crystal  symmetry  case  method  calculated energy gap [eV]
Pd3NiSb8 (0001) surface  #148  7.4 Å thick layer  DFT-PBEsol  0.00
SrGa6 (101) surface  #125  11.9 Å thick layer  vdW-DF-C09  0.00
HgGaAlS3Se  P1  -  revPBE0  3.37
InAl2AsSb2 (010) surface  #44  12.9 Å thick layer  DFT-HSE06  1.27
Pd3Au8 (100) surface  #12  8.6 Å thick layer  DFT-HSE06  0.00
Mg2Ga (10-10) surface  #155  9.2 Å thick layer  HSE12  0.00
Sn3AsTe2  I4/mmm  (110) surface, 9.1 Å film  DFT-HSE06  0.00
HgSnBi2  -  (11-20) film, about 9 Å thick ({110} on the underlying cubic axes), with Mg for the outermost Hg  DFT-r2SCAN  0.00